At the r2SCAN level, an O atom (bonded to 2 Ga and 1 Zn; 2.45 Å from the defect) at an O vacancy holding one H (charge +1; as H on metal; the missing O was bonded to 2 Ga and 2 Zn; nearest metals Zn at 1.7 Å, Ga at 1.7 Å, Ga at 2.3 Å, Zn at 2.6 Å and Zn at 3.6 Å) in non-crystalline InGaZnO4 (remark: not checked against measurements; a learned potential made the glass; without the cell's charged background, about 0.2 eV higher per unit of positive charge; with the core hole its sign may differ) shows an initial-state O 1s core-level shift (CLS) from the mean O binding energy in the defect-free film of 0.14 eV and an initial-state O 1s core-level binding energy shift relative to the same atom in the defect-free structure of 0.23 eV.